r²SCAN gives the Σ11 (7 7 10)/(1 1 14)[1-10] asymmetric tilt grain boundary in bcc W (remark: this method missed its lab check) a grain boundary energy per unit area of 2.775 J/m² and a ΔV/A of 0.32 Å.